SiO$_{2}$ (Imma, No. 74), +1.6% (100) biaxial strain
functional: GGA-PBE
d$_{max}$ from O to its first coordination shell: 1.634 Å